First-principles data

According to DFT (PBEsol), α-quartz GeO2 (P3_221) (biaxially strained by +3% in the (0001) plane, cell otherwise fixed) (remark: doubtful) has a direction-averaged hole mass mh (harmonic mean) of 3.759 m_0. According to DFT (PBEsol), O5 Sn1 W1 (I4mm) (remark: doubtful) has a direction-averaged hole mass mh (harmonic mean) of 1.534 m_0. According to DFT (PBEsol), Nb1 O5 Ta1 (Pm) (uniaxial ε_[001] = +2%, ε⊥ = 0) (remark: doubtful) has a direction-averaged hole mass mh (harmonic mean) of 2.186 m_0. At the DFT-LDA level, a nanosheet of Ga1 S1 (biaxial strain ε∥ = +3%) (remark: doubtful) shows a direction-averaged hole mass mh (harmonic mean) of 2.061 m_0. At the r2SCAN+rVV10 level, Li1 O2 Sb1 (P3m1) (at p = 1 GPa) (remark: doubtful: it relaxed to a cell whose proportions differ from the given one's by over 8%) shows a direction-averaged hole mass mh (harmonic mean) of 1.199 m_0. According to DFT (PBE), Ga2 In1 Lu2 N7 Sc2 (Imm2) has a direction-averaged hole mass mh (harmonic mean) of 0.422 m_0. At the DFT (r2SCAN) level, Ga1 N5 Sc2 Y2 (R3m) shows a direction-averaged hole mass mh (harmonic mean) of 0.576 m_0. According to DFT (PBE), O9 Pb3 Ti2 Zr1 (Pm) (remark: doubtful) has a direction-averaged hole mass mh (harmonic mean) of 0.501 m_0. According to PBE+D3(BJ), In4Se3S (R3m) (at 2 GPa) has a direction-averaged hole mass mh (harmonic mean) of 0.104 m_0. At the revPBE level, Sr2MgWO6 (P4/mcc) (remark: doubtful) shows a direction-averaged hole mass mh (harmonic mean) of 1.441 m_0. At the DFT (PBE) level, Cs2 F3 Na1 (P-3m1) (remark: doubtful) shows a direction-averaged hole mass mh (harmonic mean) of 2.389 m_0. According to DFT (PBE), a sheet of BiSbS3 has a direction-averaged hole mass mh (harmonic mean) of 0.692 m_0.